{"formula": "orthorhombic IrV", "case": "-1.5% uniaxial strain along [100]", "xc": "GGA-PBEsol", "average vF [10⁵ m/s]": 2.727, "E(ε) − E(0) [meV/atom]": 2.604, "uniaxial normal stress (compression negative) [GPa]": -4.412}
{"formula": "CuGa₂Ru", "sg": "P4/mmm, No. 123", "xc": "DFT-LDA", "remark": "doubtful", "average vF [10⁵ m/s]": 5.312}
{"formula": "Al₃Ti", "sg": "Pmmm, No. 47", "xc": "rev-vdW-DF2", "remark": "doubtful", "average vF [10⁵ m/s]": 3.848}
{"formula": "Ag₃Cu", "sg": "Pm3̄m, No. 221", "xc": "GGA-PBEsol", "remark": "doubtful", "average vF [10⁵ m/s]": 9.781}
{"formula": "AuTiZr", "sg": "I4mm, No. 107", "case": "on the lattice of ZrTiPd", "xc": "GGA-PBEsol", "average vF [10⁵ m/s]": 3.047, "orientationally averaged unscreened plasma frequency [eV]": 3.577, "in-plane Drude plasma frequency [eV]": 3.598, "free-carrier plasma energy in the c direction [eV]": 3.535, "direction-averaged resistivity scaling figure of merit (ρ0λ) [10⁻¹⁶ Ω m²]": 18.07, "product of resistivity and electron mean free path in the ab plane [10⁻¹⁶ Ω m²]": 17.89}
{"formula": "MgRh2In", "sg": "Fm-3m", "xc": "r2SCAN+SOC", "remark": "doubtful", "average vF [10⁵ m/s]": 7.220}
{"formula": "In₂Se", "sg": "P3̄m1, No. 164", "case": "on the lattice of In2Te", "xc": "WC", "remark": "doubtful", "average vF [10⁵ m/s]": 4.991}
{"formula": "hexagonal close-packed Al", "case": "-1.6% uniaxial strain along [0001]", "xc": "GW (G₀W₀@PBEsol)", "average vF [10⁵ m/s]": 14.71}
{"formula": "L1₂-ordered AgPd₃", "xc": "LAK", "remark": "doubtful", "average vF [10⁵ m/s]": 3.093}
{"formula": "PtNiCu2", "sg": "P4/mmm", "xc": "GGA-PBEsol", "remark": "doubtful", "average vF [10⁵ m/s]": 2.394}
{"formula": "AgGa₂Mo", "sg": "P4/mmm, No. 123", "xc": "SCAN", "remark": "doubtful", "average vF [10⁵ m/s]": 4.311}
{"formula": "hcp Rh", "case": "at 12 GPa", "xc": "GGA-PBEsol", "remark": "doubtful", "average vF [10⁵ m/s]": 4.120}
{"formula": "AgGa₂Nb", "sg": "P4/mmm, No. 123", "xc": "DFT-LDA", "remark": "doubtful", "average vF [10⁵ m/s]": 5.727}
{"formula": "AsSn₂Te", "sg": "R3̄m, No. 166", "xc": "optB86b-vdW", "remark": "doubtful", "average vF [10⁵ m/s]": 6.762}
{"formula": "AgAuIn₂", "sg": "Fm3̄m, No. 225", "xc": "LDA+SOC", "remark": "doubtful", "average vF [10⁵ m/s]": 11.07}
{"formula": "GaIn₃", "sg": "I4/mmm, No. 139", "xc": "BEEF-vdW", "remark": "doubtful", "average vF [10⁵ m/s]": 11.41}
{"formula": "CaLu₂Ru", "sg": "P4/mmm, No. 123", "xc": "LAK", "remark": "doubtful", "average vF [10⁵ m/s]": 3.695}
{"formula": "CaPd₂Ti", "sg": "P4/mmm, No. 123", "xc": "MS-PBEl", "remark": "doubtful", "average vF [10⁵ m/s]": 3.543}
{"formula": "PRu₂Si", "sg": "P4/mmm, No. 123", "xc": "HISS", "remark": "doubtful", "average vF [10⁵ m/s]": 7.094}
{"formula": "MgZr₃", "sg": "I4/mmm, No. 139", "case": "+1.5% biaxial strain in the (001) plane", "xc": "HSE", "remark": "doubtful", "average vF [10⁵ m/s]": 2.697}
{"formula": "trigonal BaSi2", "sg": "P-3m1", "case": "at 2 GPa", "xc": "HSE", "remark": "doubtful", "average vF [10⁵ m/s]": 6.805}
{"formula": "AsGa", "sg": "P6₃/mmc, No. 194", "xc": "GGA-PBEsol", "remark": "doubtful", "average vF [10⁵ m/s]": 8.775}
{"formula": "InNbTa₂", "sg": "P4/mmm, No. 123", "case": "on the lattice of Zr2NbIn", "xc": "WC", "remark": "doubtful", "average vF [10⁵ m/s]": 3.360}
{"formula": "CaIr₂Ti", "sg": "P4/mmm, No. 123", "xc": "r²SCAN", "remark": "doubtful", "average vF [10⁵ m/s]": 6.291}